[PBEsol] NaPdO6I (P312, No. 149), (11-20)-oriented surface, slab thickness = 10.3 Å: electron affinity = 6.3 eV
[PBEsol+D3] RbSnCl3 (rubidium tin trichloride) (Amm2, No. 38), (010)-oriented surface, slab thickness = 7.6 Å (remark: doubtful: the cells may differ in a second way, such as a distortion that only some of them made, so their differences needn't come from the stated change): electron affinity = 2.9 eV
[HSE06] SrY2F8 (C2, No. 5), (001)-oriented surface, slab thickness = 10.3 Å: electron affinity = 1.1 eV
[vdW-DF2] Ba2OsH6 (Fm-3m), (111) surface, 9.2 Å film (remark: doubtful: the pseudopotential, basis or grid may have caused an error): electron affinity = 0.5 eV